{"compound": "Pb1 Sn1", "space_group": "P63/mmc, no. 194", "method": "DFT (PBE)", "DOS near E_F (about ±0.2 eV) [states/eV per atom]": 0.540, "mean carrier speed at the Fermi energy [10⁵ m/s]": 9.468}